CdI2-type vanadous chloride by PBE+U (remark: in its own antiferromagnetic order) => net moment 0.00 μB/atom
Rh$_{2}$Si [Pnma] by HSE06 => net moment 0.12 μB/atom